Calculated properties

r2SCAN with HSE06 band edges gives Ca vacancy in Ca5Si2N6 (C2/m) (site 4h at 0 0.24 0.5) a transition level above valence band (-1/-2) of 0.90 eV and a transition level below conduction band (-1/-2) of 2.83 eV.